Simulation summary

- Ti2TaNbCo12 [I4/mmm, no. 139]: PET-OMat-S (machine-learned potential) shear modulus (Hill average) 104.6 GPa, Young's modulus (Hill average) 267.9 GPa, highest zone-centre vibration of the computed cell 278.8 cm⁻¹, energy of mixing from TiNbCo6 and TiTaCo6 in the P4/mmm structure 0.312 meV/atom
- InAl2N2P [P3m1, no. 156], neutral P-on-N antisite defect (next to 1 Al), relative to the pure elements, supercell of 24 atoms: DFT-PBEsol formation energy 1.8 eV